Simulation summary

| Formula | Space group | Case | Theory | Remark | Surface energy [J/m²] | experimental value |
|---|---|---|---|---|---|---|
| Au2AgSn(001) slab | Cmcm, orthorhombic | 4.9 Å thick film | PET-OMAD-S (machine-learned potential) | - | 0.60 | - |
| Ti2HfCN2 | I4/mmm | (110) surface, 6.6 Å film | DFT (PBE) | doubtful: it includes the strain energy of another functional's geometry | 1.27 | - |
| PtNiAl2(110) slab | Pmmm, orthorhombic | 6.4 Å thick film | MACE-MPA-0 (machine-learned potential) | - | 1.24 | - |
| Fe2Co(100) slab | Fmmm, orthorhombic | 7.0 Å thick film | EAM (force field) | - | 1.89 | - |
| ordered Ga0.75Al0.25Sb(11-20) slab | P3m1, trigonal | 4.3 Å thick film | DFT (PBEsol) | - | 0.47 | - |
| FeB4 | Pnnm | (001) surface, 7.5 Å film | r2SCAN meta-GGA | doubtful: it includes the strain energy of another functional's geometry | 2.64 | - |
| PdAg3(100) slab | I4/mmm, tetragonal | 8.2 Å thick film | EAM (force field) | - | 1.10 | - |
| Mg2SnO4(100) slab | Pbam, orthorhombic | 10.4 Å thick film | DFT (PBE) | - | 1.49 | - |
| GaAl4As5 | I-4 | (100) surface, 13.5 Å film | DFT (PBEsol) | - | 1.28 | - |
| InGaBi2 | P42/nmc | (001) surface, 14.8 Å film | rSCAN | doubtful: it includes the strain energy of another functional's geometry | 0.12 | - |
| Co3Fe | Pm-3m | (111) surface, 4.0 Å film | EAM (force field) | - | 1.82 | - |
| ordered Sc0.5Al0.5N(110) slab | P4/mmm, tetragonal | 15.0 Å thick film | DFT (PBEsol) | - | 1.14 | - |
| Be3ZnO4(010) slab | Amm2, orthorhombic | 17.0 Å thick film | DFT (PBE) | - | 1.09 | - |
| FeSi-type RuSi | P213 | (001) surface, 9.4 Å film | MACE-MPA-0 (machine-learned potential) | - | 2.05 | - |
| BaCO3(001) slab | Pnma, orthorhombic | 4.4 Å thick film | DFT-LDA | - | 0.62 | - |
| MgCdSSe | P3m1 | (11-20) surface, 4.2 Å film | DFT (PBE) | - | 0.30 | - |
| wurtzite ZnTe | P63mc | (11-20) surface, 4.3 Å film | BLYP | doubtful: it includes the strain energy of another functional's geometry | 0.10 | ZnTe (F-43m): surface energy 0.56 J/m² ((110) face, fracture energy, fracture experiments) |
| wolframite-type ScTaO4(001) slab | P2/c, monoclinic | 10.1 Å thick film | DFT-LDA | - | 1.68 | - |
| ordered Hf0.5Ti0.5O2(100) slab | P-42_1m, tetragonal | 9.4 Å thick film | DFT (PBEsol) | - | 1.04 | - |
| K4BePAs(11-20) slab | R3m, rhombohedral | 11.3 Å thick film | DFT-LDA | doubtful: it includes the strain energy of another functional's geometry | 0.41 | - |
| fcc Au(110) slab | - | 4.3 Å thick film | DFT (PBEsol) | - | 1.28 | Au (Fm-3m): mean surface energy 1.35 J/m² (solid-vapor) |
| KCNS | Pbcm | (010) surface, 13.1 Å film | r2SCAN meta-GGA | - | 0.21 | - |
| Fe2CoNi(110) slab | P4/mmm, tetragonal | 6.1 Å thick film | BLYP | doubtful: it includes the strain energy of another functional's geometry | 1.55 | - |
| ordered Zr0.5Ti0.5O2(001) slab | P2/c, monoclinic | 5.1 Å thick film | DFT (PBE) | - | 1.02 | - |